| Formula | Space group | Functional | Result |
|---|---|---|---|
| NpNaRbCl5 | C2/c | r²SCAN+rVV10 | minimum Na–Cl interatomic distance 2.62 angstrom; minimum Np–Cl interatomic distance 2.72 angstrom; minimum Rb–Cl interatomic distance 3.22 angstrom |
| La4Ni3Rh | Pmm2 | r²SCAN | distance between nearest nickel atoms 2.65 angstrom; minimum Ni–Rh interatomic distance 2.86 angstrom; minimum La–Ni interatomic distance 2.95 angstrom; minimum La–Rh interatomic distance 2.95 angstrom |